DFT results

* Zn$_{3}$Cd$_{4}$BeTe$_{8}$ (space group Pm): MACE-MPA-0+D3(BJ) (machine-learned potential) E$_{form}$ -0.3 eV per atom
* 8H-SiC (space group P63mc), +1% uniaxial strain along [1-100]: DFT (PBE) a 3.117 angstrom, cell parameter along the c axis 20.23 angstrom, crystallographic density D$_{x}$ 3.149 g/cm^3, ⟨d$_{NN}$⟩ 1.898 angstrom, minimum distance from C to its nearest neighbors 1.898 angstrom, longest C–X distance (X = first-shell neighbor) 1.908 angstrom; vs experimental value: unstrained SiC (8H, P63mc): a = 3.079, c = 20.147 Å; unstrained SiC (alpha, wurtzite, P63mc): density 3.21 g/cm³ (300 K)
* NiRu$_{2}$Ge$_{2}$Si (space group P3m1): optB88-vdW density of states within about 0.2 eV of the Fermi energy 0.955 states/eV per atom
* SnWS$_{4}$ (space group P$\bar{3}$m1): PBE+D3(BJ) C11 189.1 GPa, C12 56.76 GPa, C13 8.16 GPa, C33 49.22 GPa, C44 -0.04 GPa